Calculated properties

unsupported (001) nanosheet comprising 6 cationic layers of orthorhombic Pca21-ZrO₂, polar axis c, with 1 × (F⁻ added on the positive face and O replaced by F on the negative face) per 27 Å² cell by one-shot HSE06 on r²SCAN+rVV10 orbitals and geometries (remark: not checked against measurements; rough, as the bare film leaves this phase) → per-pair energy of placing charges on the bare film's surfaces by reaction with HF and elimination of H₂O (negative means energetically favourable) -1.700 eV
unsupported (111) nanosheet comprising 3 cationic layers of orthorhombic Pca21-HfO₂, polar axis c, with 4 H2O taken up on each face per 45 Å² cell by PBEsol on r²SCAN+rVV10 geometries (remark: the same calculation in r2SCAN+rVV10 missed its lab check; includes the effect of the field from its faces' net charge) → ΔE per adsorbed H₂O with respect to the clean film (negative when adsorption is favored) -1.179 eV
a free-standing (001) film of 2 cation layers cut from polar orthorhombic (Pca21) Hf0.5Zr0.5O2, polar axis c, Hf and Zr in alternate planes, 1×2 cell, with 1 × (O²⁻ added on the positive face and O²⁻ taken off on the negative face) per 53 Å² cell, faces named by its polarization as cut by PBEsol on r²SCAN+rVV10 geometries (remark: not checked against measurements; the film left that phase as it relaxed, and what it became depends on the search; rough, as the bare film leaves this phase) → formation energy per surface charge pair, referenced to the bare film (negative values are favorable) -1.240 eV